ordered Hf1.5Ti1.5N2 [R32]; PET-OMat-S (machine-learned potential); lowest zone-centre optic mode frequency (negative when imaginary): 116.4 cm^-1
Al3PAs2 [P3m1]; revPBE; lowest zone-centre optic mode frequency (negative when imaginary): 70.62 cm^-1
LiMgAlF6 [P312]; PBEsol; lowest zone-centre optic mode frequency (negative when imaginary): 187.2 cm^-1; average high-frequency dielectric constant: 2.051; long-wavelength refractive index n_∞ averaged over polarisation directions: 1.432; Δn (n_e − n_o): -0.011
V2SiN2S2 [P-6m2], (0001) in-plane biaxial strain of -1.6%; PBE; lowest zone-centre optic mode frequency (negative when imaginary): 138.2 cm^-1
AuZnH2 [P4/mmm]; PBEsol; lowest zone-centre optic mode frequency (negative when imaginary): -617.9 cm^-1
GaAlTe3 [C2/m]; SevenNet-0 (machine-learned potential); lowest zone-centre optic mode frequency (negative when imaginary): 13.08 cm^-1
ScZnAlO4 [R3m], -3% biaxial strain in the (0001) plane, other dimensions held; MACE-MPA-0 (machine-learned potential); lowest zone-centre optic mode frequency (negative when imaginary): 105.0 cm^-1
ω-Hf; PBEsol; lowest zone-centre optic mode frequency (negative when imaginary): 64.83 cm^-1
Be2TaVB2 [P-6m2]; MACE-MPA-0 (machine-learned potential); lowest zone-centre optic mode frequency (negative when imaginary): 232.7 cm^-1
Pd2Si [Fm-3m]; PET-OMat-S (machine-learned potential); lowest zone-centre optic mode frequency (negative when imaginary): 184.6 cm^-1
Mg2SiO4 [Fd-3m], +5.4% shear strain between [001] and [110]; rigid-ion Morse (force field); lowest zone-centre optic mode frequency (negative when imaginary): 214.8 cm^-1
Sr2ZrPbO6 [P4/mmm]; MACE-MPA-0 (machine-learned potential); lowest zone-centre optic mode frequency (negative when imaginary): -92.96 cm^-1